{"formula": "a Si vacancy with 4 N in place of 4 C beside it near the interface of nitrided SiO2 on the polar faces of 4H-SiC", "case": "3.2 Å into the 4H-SiC from interface 1, the Si face, (0001), of 4H-SiC against nitrided SiO2", "xc": "r2SCAN", "remark": "one site in one model; the same calculation in HSE06 missed its lab check", "thermodynamic transition level ε(+2/0) relative to the 4H-SiC valence band maximum [eV]": 0.27}